Calculated properties

| formula | space group | theory | result |
|---|---|---|---|
| UBiCsO6 | Imma | r2SCAN meta-GGA | U 6d electron count per atom (filled states) 1.7; centre of gravity of the occupied U 6d states with respect to the top of the valence band -3.13 eV; U 5f electron count per atom (filled states) 2.4; centre of gravity of the occupied U 5f states with respect to the top of the valence band -1.91 eV; O 2p electron count per atom (filled states) 4.7; centre of gravity of the occupied O 2p states with respect to the top of the valence band -1.97 eV |
| IrSr3NaO6 | R-3c | r2SCAN meta-GGA | shortest Ir–O bond length 1.99 Å; shortest Na–O bond length 2.37 Å; shortest Sr–O bond length 2.53 Å |
| benitoite-type CaKP3O9 | - | r2SCAN meta-GGA | Eg (r2SCAN, no SOC) 5.86 eV |
| Zn4Ca5Ba | P4/mmm | r2SCAN meta-GGA | formation energy -0.2 eV/atom |
| NiN2O6 | Pa-3 | HSE06 hybrid DFT | calculated Eg 5.3 eV |
| CuNi3 | Cmmm | r2SCAN meta-GGA | density of states at the Fermi level 0.97 per eV per atom |
| Pu3PaLi3S8 | R-3m | r2SCAN meta-GGA | net magnetization 1.1 μB per atom |
| ErHO | F-43m | r2SCAN meta-GGA | electron effective mass for density of states calculations 2.3 m_e; conduction band effective density of states Nc at room temperature 8.7e+19 cm^-3; energy distance from the lowest conduction band to the next 2.95 eV; valence-band hole effective mass 1.5 m_e; hole density-of-states effective mass 7.3 m_e; valence band effective density of states Nv at room temperature 4.9e+20 cm^-3 |
| V3O2F6 | P-1 | r²SCAN+U | TN 92 K; T_MFA 266 K; θCW 196 K; magnon bandwidth 189 meV; maximum spin-wave velocity 5.5 km/s; minimum spin-wave velocity 2.1 km/s |
| Ni4SrGe4 | I4/m | r2SCAN meta-GGA | (ρλ)_max (worst transport axis) 59.3 ×10⁻¹⁶ Ω m² |
| HgNa2O2 | I4/mmm | r2SCAN meta-GGA | effective mass of holes in the a–b plane 2.8 m_e; hole mass parallel to the c-axis 3.9 m_e |
| VMnF4 | P21/c | r²SCAN+U | elastic stiffness C44 46.6 GPa; elastic stiffness C55 33.0 GPa; elastic stiffness C66 64.2 GPa; elastic stiffness C15 15.8 GPa; elastic stiffness C25 -6.0 GPa; elastic stiffness C35 18.1 GPa |
| NiZnP2O7 | P-1 | r²SCAN+U shifted to the HSE06 gap | refractive index (589 nm, 29° from c) 1.70; index of refraction at 589 nm along a principal axis tilted 46° from a 1.72; index of refraction at 589 nm along a principal axis tilted 29° from b 1.74 |
| Nb2NdCs3O8 | P-3m1 | r²SCAN shifted to the HSE06 gap | index of refraction at 589 nm for light polarized perpendicular to the c-axis 1.82; c-axis refractive index at 589 nm 1.85 |
| VKPS5 | C2/m | r²SCAN+rVV10 | average net Bader charge per K atom 0.84 e; average net Bader charge per V atom 1.59 e; average net Bader charge per P atom 1.68 e; average net Bader charge per S atom -0.82 e |
| Al4Co5Ge | P4/mmm | r2SCAN meta-GGA | formation energy -0.4 eV/atom |